Calculated properties

Calculations on orthorhombic RbBaNbO4 in P2_12_12_1, no. 19 with an optimally tuned hybrid (PBE-based) yield a tuned short-range Fock exchange fraction α of 25.2 % and a second central moment of the Wannier function used in the tuning procedure of 1.29 Å².